First-principles data

- Pb3SeTe2 (Pmmn, orthorhombic): PET-OMAD-S (machine-learned potential) heat of formation -0.42 eV/atom
- Hf6CuTe2 (P-62m, hexagonal): vdW-DF3-opt1 (remark: doubtful: it includes the strain energy of another functional's geometry) heat of formation -0.40 eV/atom
- Y2Se3 (R-3c, rhombohedral): r2SCAN meta-GGA heat of formation -2.19 eV/atom
- LaAg4In8 (C2/m, monoclinic): BEEF-vdW (remark: doubtful: it includes the strain energy of another functional's geometry) heat of formation -0.08 eV/atom
- Fe4Co3PtNi2 (P4mm, tetragonal): WC (remark: doubtful: it includes the strain energy of another functional's geometry) heat of formation -0.02 eV/atom
- ordered CdTe0.25S0.5Se0.25 (Cm, monoclinic): DFT (PBEsol) heat of formation -0.52 eV/atom
- ordered HgAl0.5Ga1.5Se2 (Cm, monoclinic): PET-MAD-S 1.6 (machine-learned potential) heat of formation -0.55 eV/atom
- Li8Ba2BiSb3 (Pm, monoclinic): DFT-LDA (remark: doubtful: it includes the strain energy of another functional's geometry) heat of formation -0.83 eV/atom
- Cu2LaSbO2SSe (Imm2): DFT (PBEsol) heat of formation -1.43 eV/atom
- Rb2CdF2Cl2 (I4/mmm, tetragonal): DFT-LDA (remark: doubtful: it includes the strain energy of another functional's geometry) heat of formation -2.36 eV/atom
- RuAgCu2 (P3m1): DFT-LDA (remark: doubtful: it includes the strain energy of another functional's geometry) heat of formation 0.32 eV/atom
- ZrTaAg (P4/nmm, tetragonal): HSE06 hybrid DFT (remark: doubtful: it includes the strain energy of another functional's geometry) heat of formation -0.04 eV/atom